First-principles data

bare m-HfO2(-111) with adsorbed TiCl4 (coverage 0.76 × 10¹⁴ cm⁻², molecular state) was studied in r2SCAN+rVV10, where its shortest bond from adsorbate Cl to surface Hf equals 2.73 Å, its shortest bond from adsorbate Ti to surface O equals 1.75 Å and its largest change in Ti-Cl bond length on adsorption equals 0.364 Å.